When Ag2UO2F4 in C2/m is calculated with r2SCAN, the occupation n_4d per Ag atom is 9.9, the silver 4d band centre (filled states only, valence band top at zero) is -0.79 eV, the occupation n_6d per U atom is 1.5, the uranium 6d band centre (filled states only, valence band top at zero) is -4.36 eV, the occupation n_5f per U atom is 2.5 and the uranium 5f band centre (filled states only, valence band top at zero) is -2.60 eV. We ran r²SCAN+rVV10 on Zn(NH3)2Se4 in P21 and found that its occupation n_3d per Zn atom is 10, its zinc 3d band centre (filled states only, valence band top at zero) is -6.07 eV, its occupation n_2p per N atom is 4.4, its nitrogen 2p band centre (filled states only, valence band top at zero) is -6.69 eV, its occupation n_1s per H atom is 0.5 and its hydrogen 1s band centre (filled states only, valence band top at zero) is -7.83 eV.